Computed values

r2SCAN+rVV10 gives K₂Se₃Sn (Pnma, No. 62) a formation energy from the elements of -1.03 eV atom⁻¹.